Simulation summary

1. aluminium nitride in F$\bar{4}$3m, No. 216: PBEsol bulk modulus B$_{0}$ 202 GPa [experiment: AlN (hexagonal, P63mc): bulk modulus = 207.9 GPa]
2. BaSnS2 in P21/c, (010) surface, 12.1 Å film: r²SCAN γ$_{surf}$ 0.25 J/m2
3. Ga$_{2}$Al$_{4}$PAs$_{5}$ in P3m1, No. 156: PBEsol calculated largest spacing between adjacent energy levels near the Fermi level 1.075 eV, calculated HOMO-LUMO energy gap ΔE$_{HL}$ 1.075 eV
4. CaAgGe in P$\bar{6}$2m, No. 189: r²SCAN lattice constant a 7.079 Å, c-axis length 4.446 Å
5. ZrSi2-type hafnium disilicide(100), 9.1 Å film: PBEsol DOS within ~0.2 eV of E$_{F}$ 0.504 states/eV per atom
6. ZrMoN$_{2}$(11$\bar{2}$0) in P$\bar{6}$m2, No. 187, 7.3 Å film: revPBE (remark: doubtful: it includes the strain energy of another functional's geometry) γ$_{surf}$ 1.24 J/m2
7. CoNiSi$_{4}$(100) in Pmmn, No. 59, 5.7 Å film: PBEsol work function Φ 4.98 eV
8. Sn$_{2}$GeSi(11$\bar{2}$0) in P3m1, No. 156, 4.3 Å film, hydrogen-capped: LDA EA 3.19 eV